Mo (110), bare, H2 adsorbed on a full inhibitor layer of trimethoxy(phenyl)silane (bound by SiPh(OMe)3 → SiC9H13O3* + ½ H2; 1.3 per nm²), surface cell area 1.54 nm², p = 10 Pa | transition-state theory on optB88-vdW//r2SCAN+rVV10 (remark: r2SCAN+rVV10 missed its lab check on layers' densities and losses) | log10 of the equilibrium fractional coverage by the intact molecule, ignoring reactions (250 °C): -7.7